Computed values

With HSE06, we obtain for a H interstitial defect in tetragonal Y2Ba3O6 (No. 139) a (+/−) transition level above the valence band of 2.47 eV and a (+/−) transition level below the conduction band of 1.51 eV.